Simulation summary

- m-HfO2(-111) fluorinated to 18.3 F per nm², reaction HfCl4* → Hf vacancy + HfCl4(g) at a top Hf atom (originally bonded to 6 F; already out on the surface, 6.3 Å from its lattice site), for a reconstructed variant of the surface, lateral cell area 1.31 nm²: RPBE//r2SCAN+rVV10 (remark: not checked against measurements; a state may be metastable; includes a rearrangement of the surface; the surface has many rebuilt forms, and lower ones may exist; the surface is metastable, as it has a lower form) desorption energy of the volatile etch product -0.57 eV
- HfF4(-111) facet, reaction Hf(acac)3* + F* → Hf vacancy + HfF(acac)3(g) at a top Hf atom (originally bonded to 6 F), 1.78 nm² supercell: RPBE//r2SCAN+rVV10 (remark: not checked against measurements; a state may be metastable) desorption energy of the volatile etch product -0.79 eV